Compound; Symmetry; Case; Functional; Remark; Result
HfTaAl4; #216; -; r2SCAN-L; -; DOS near E_F (about ±0.4 eV) 0.462 states/eV per atom
CaYSe2; #123; -; WC+SOC; -; DOS near E_F (about ±0.4 eV) 0.322 states/eV per atom
HfTaTeSSe2; #12; -; r2SCAN+D3(BJ); -; "DOS near E_F (about ±0.4 eV) 0.368 states/eV per atom; enthalpy of mixing ΔH_mix from the P2/m end members HfTaS2Se2 and HfTaTe2Se2 9.331 meV per atom"
HfZrBi; #107; -; r²SCAN; -; DOS near E_F (about ±0.4 eV) 0.691 states/eV per atom
Ti6VSb2; #189; tin substitutional on antimony (Sn(Sb)), 1 out of 6; r2SCAN+rVV10; -; DOS near E_F (about ±0.4 eV) 0.951 states/eV per atom
TiTaNb; P3m1; neutral Ta-on-Nb antisite, 27-atom cell; GGA-PBEsol; -; DOS near E_F (about ±0.4 eV) 1.441 states/eV per atom
ScZr3N; Pm-3m; -; HSE06; -; DOS near E_F (about ±0.4 eV) 0.739 states/eV per atom
La2Ni3CuAs4; P-4m2; Pt substituting for Cu, 1 in 4; r²SCAN; -; DOS near E_F (about ±0.4 eV) 0.395 states/eV per atom
Nb2VPd9; #123; neutral vanadium antisite on the niobium site, cell size N_atoms = 24; GGA-PBEsol; -; "DOS near E_F (about ±0.4 eV) 0.860 states/eV per atom; spin polarization near the Fermi level 63.97 %; total spin moment m_s of the cell 6.614 Bohr magnetons; maximum local spin moment 1.982 Bohr magnetons"
Y2PtPd3In2; #156; germanium substitutional on indium (GeIn) (next to 6 Pd), 1 out of 8; N12; -; DOS near E_F (about ±0.4 eV) 0.556 states/eV per atom
Ca2CuO3; Immm; -; SOGGA; -; DOS near E_F (about ±0.4 eV) 0.131 states/eV per atom
Mg2Cu3Ge; P63/mmc; Cd substituting for Mg, 1 in 12; HSE06; -; DOS near E_F (about ±0.4 eV) 0.170 states/eV per atom
YZrSb; #139; -; r²SCAN; -; DOS near E_F (about ±0.4 eV) 0.909 states/eV per atom
α-Sn; #227; selenium on a lattice site (SeSn), 1 out of 32; HSE06; doubtful: the average over energy may be far from the value at the Fermi level itself, and can even change the other way; DOS near E_F (about ±0.4 eV) 0.145 states/eV per atom
Zr4NbAu3; #123; palladium substitutional on gold (PdAu) (8-fold site), 1 out of 12; r²SCAN; -; DOS near E_F (about ±0.4 eV) 1.059 states/eV per atom
A15 Mo3Pt; Pm-3n; Al substituting for Pt, 1 in 8; WC; -; DOS near E_F (about ±0.4 eV) 0.940 states/eV per atom
Ti2TaNbN4; #139; -; TM; -; DOS near E_F (about ±0.4 eV) 0.444 states/eV per atom
1T-TaS2; P-3m1; -; r²SCAN; -; DOS near E_F (about ±0.4 eV) 0.458 states/eV per atom
Mo2AsP; #187; neutral missing phosphorus atom (VP), cell size N_atoms = 36; r²SCAN; -; DOS near E_F (about ±0.4 eV) 0.535 states/eV per atom
ZrTi2TaGe2; P4mm; Mn substituting for Ti, 1 in 8; HSE06; doubtful: the cells may be in different spin or electronic states, so their differences needn't come from the stated change; DOS near E_F (about ±0.4 eV) 0.388 states/eV per atom
TiRhPdGa; #119; -; MS-B86bl; doubtful: the average over energy may be far from the value at the Fermi level itself, and can even change the other way; DOS near E_F (about ±0.4 eV) 0.457 states/eV per atom
TaPt4Zn3; #123; -; r2SCAN+SOC; -; DOS near E_F (about ±0.4 eV) 0.335 states/eV per atom
Hf3Pd12Ag; #123; neutral missing palladium atom (VPd) (site 2 of 5), cell size N_atoms = 32; GGA-PBEsol; -; DOS near E_F (about ±0.4 eV) 0.428 states/eV per atom
Ti2TaGe6; #21; gallium substitutional on germanium (GaGe) (next to 5 Ge, 1 Ta and 4 Ti), 1 out of 24; BEEF-vdW; -; DOS near E_F (about ±0.4 eV) 0.386 states/eV per atom
ScCu4ZnAl2; #123; cadmium substitutional on aluminum (CdAl) (8-fold site), 1 out of 8; r2SCAN+rVV10+SOC; -; DOS near E_F (about ±0.4 eV) 0.347 states/eV per atom
AgAu3Al2; Amm2; -; r²SCAN; -; DOS near E_F (about ±0.4 eV) 0.218 states/eV per atom
huntite-type EuAl3B4O12; -; sulfur substitutional on oxygen (SO) (site 2 of 3), 1 out of 24; HSE06; -; "DOS near E_F (about ±0.4 eV) 0.000 states/eV per atom; total spin moment m_s of the cell 12 Bohr magnetons; maximum local spin moment 5.991 Bohr magnetons"
Zr3PdNi3P4; Pm; -; GGA-PBEsol; -; DOS near E_F (about ±0.4 eV) 0.367 states/eV per atom
GdCo2Ge2; #139; -; r²SCAN; -; "DOS near E_F (about ±0.4 eV) 0.573 states/eV per atom; maximum local spin moment 7.184 Bohr magnetons"
Sc4PtAu3; #47; -; r2SCAN+SOC; -; DOS near E_F (about ±0.4 eV) 0.658 states/eV per atom
WAlO4; #65; -; SCAN+rVV10; doubtful: the cell's symmetry or starting geometry may have kept it from a lower structure; DOS near E_F (about ±0.4 eV) 0.159 states/eV per atom
MnGaGe; #129; antimony substitutional on germanium (SbGe), 1 out of 8; BEEF-vdW; -; "DOS near E_F (about ±0.4 eV) 0.571 states/eV per atom; spin polarization near the Fermi level 7.93 %; maximum local spin moment 2.619 Bohr magnetons"